r2SCAN+U gives NiO5Tc (C2/c, #15) a total magnetic moment per atom of 0.00 μB per atom.

r2SCAN predicts that C6Fe2La3 (P21/m, #11) has a total magnetic moment per atom of 0.29 μB per atom.

r2SCAN predicts that Fe4VW (P-3m1, #164) has a total magnetic moment per atom of 1.21 μB per atom.

r2SCAN+U gives Au3Ni4O12Y (Im-3, #204) a total magnetic moment per atom of 0.20 μB per atom.

r2SCAN gives CeCuGeH (P-3m1, #164) a total magnetic moment per atom of 0.00 μB per atom.

r2SCAN predicts that Ce3Li4Se8U (R-3m, #166) has a total magnetic moment per atom of 0.38 μB per atom.

r2SCAN+rVV10 gives Se4TeV (C2/m, #12) a total magnetic moment per atom of 0.18 μB per atom.

r2SCAN+rVV10 predicts that Cl6KMgNp (P-31c, #163) has a total magnetic moment per atom of 0.44 μB per atom.

r2SCAN+U predicts that Mn2O6Sc (P-31m, #162) has a total magnetic moment per atom of 0.56 μB per atom.

r2SCAN gives MnRhSn (P63/mmc, #194) a total magnetic moment per atom of 1.37 μB per atom.

r2SCAN+U gives ordered Na0.25Li0.75NiF3 (Im-3, #204) a total magnetic moment per atom of 0.00 μB per atom.

r2SCAN predicts that Mn2Se4TiTl2 (C2/m, #12) has a total magnetic moment per atom of 0.00 μB per atom.

r2SCAN+U gives AgCl6CuMn (P-31c, #163) a total magnetic moment per atom of 0.33 μB per atom.

r2SCAN predicts that Si3Ti2Zr3 (P63/mcm, #193) has a total magnetic moment per atom of 0.00 μB per atom.

r2SCAN gives CaO6RuSr2 (I4/m, #87) a total magnetic moment per atom of 0.00 μB per atom.

r2SCAN predicts that Ag5Ba2Mg5 (Pmmm, #47) has a total magnetic moment per atom of 0.07 μB per atom.

r2SCAN+rVV10 gives At2PaTe2 (C2/m, #12) a total magnetic moment per atom of 0.00 μB per atom.

r2SCAN+U+rVV10 gives Cl7CoCs3 (P21/c, #14) a total magnetic moment per atom of 0.09 μB per atom.

r2SCAN+rVV10 gives Ba2CdPaS5 (Cmc21, #36) a total magnetic moment per atom of 0.00 μB per atom.

r2SCAN gives Ga5PtU (P4/mmm, #123) a total magnetic moment per atom of 0.00 μB per atom.

r2SCAN predicts that KN2Np (C2/m, #12) has a total magnetic moment per atom of 0.00 μB per atom.

r2SCAN predicts that Ba2F2MnSe2 (P-4m2, #115) has a total magnetic moment per atom of 0.00 μB per atom.

r2SCAN+U gives Ag2As4Ba4Mn2O17 (P1, #1) a total magnetic moment per atom of 0.28 μB per atom.

r2SCAN predicts that Co2TeY2 (P63/mmc, #194) has a total magnetic moment per atom of 0.00 μB per atom.

r2SCAN+U predicts that Fe2(OH)3Cl (ferrous hydroxychloride) (C2/m, #12) has a total magnetic moment per atom of 0.00 μB per atom.

r2SCAN predicts that CrGaMn2N (P4/mmm, #123) has a total magnetic moment per atom of 0.00 μB per atom.

r2SCAN+U predicts that TlNi2SbO6 (R3) has a total magnetic moment per atom of 0.00 μB per atom.

r2SCAN predicts that CuGaNiPt (F-43m, #216) has a total magnetic moment per atom of 0.04 μB per atom.

r2SCAN gives Pd5Pt2Cu (I4/mmm) a total magnetic moment per atom of 0.00 μB per atom.

r2SCAN gives Mo2FeB2 (molybdenum iron boride) (Immm, #71) a total magnetic moment per atom of 0.00 μB per atom.

r2SCAN predicts that Pd6TaTi (P4/mmm, #123) has a total magnetic moment per atom of 0.00 μB per atom.

r2SCAN predicts that MgSc4 (I4/mmm, #139) has a total magnetic moment per atom of 0.54 μB per atom.